Computed values

Task: estimate the r2SCAN+rVV10 result for the reaction Ru(tmm)(CO)3 → Ru(tmm)(CO)2* + CO (Ru(tmm)(CO)3 = tricarbonyl(trimethylenemethane)ruthenium) at a full inhibitor layer of pivalic acid (bound by tBuCOOH + OH* → C5H9O2* + H2O; 2.8 per nm²) on amorphous SiO2 with 4.1 OH/nm² (A = 1.45 nm² per cell) (remark: not checked against measurements; one patch of a glass that a learned potential made; the slab has a lower form).
Answer: ΔE‡ relative to the separated reactants 1.99 eV, activation barrier from the adsorbed state 2.62 eV, TS energy on the inhibited surface relative to that on the uninhibited surface, each at its best site 0.95 eV, adsorbed-product state energy with respect to the isolated reactants 1.75 eV and energy of the separated products relative to the separated reactants 1.69 eV

Task: estimate the r2SCAN on r2SCAN+rVV10 geometries result for a C atom (in a molecule with no bond to the surface; bonded to 3 C and Ru; one of 2 alike) of intact adsorbed Ru(EtCp)2 on amorphous InGaZnO4 with 6.9 OH groups/nm² (adsorbed at an areal density of 0.86/nm²) (remark: one small patch, and a learned potential made the glass; the surface is metastable, as it has a lower form).
Answer: Bader atomic charge q(C) in the electronic ground state -0.10 e, Bader charge on C in the core-hole state, including the charge of the hole -1.20 e, Bader electrons gained by the adsorbate upon core-hole creation (overestimates the charge transfer) 0.08 and peak-to-peak variation of the initial-state carbon 1s shift among like atoms 0.15 eV